formula, space group, system, experimental value, functional, result
Ti2GeSi3, C222, -0.75% uniaxial strain along [001], -, PET-OMAD-S (machine-learned potential), V/N 14 Å3/atom
Rh2O3, "R-3c, no. 167", (10-10) plane strained biaxially by +1%, "unstrained Rh2O3 (corundum, R-3c): optical gap = 1.22 eV (298 K, indirect, reflectance)", revTPSS, calculated electronic band gap 0.8 eV